DFT results

compound & case & method & remark & E$_{form}$ from 0.5 perovskite-type SrTiO$_{3}$ and 0.5 perovskite-type LaAlO$_{3}$ [meV per formula unit] \\
\hline
(001)-stacked superlattice of perovskite-structured SrTiO$_{3}$ and LaAlO$_{3}$ & repeating sequence of 2 then 2 cation planes, unstressed cell & DFT-LDA & not checked against measurements & 34.6 \\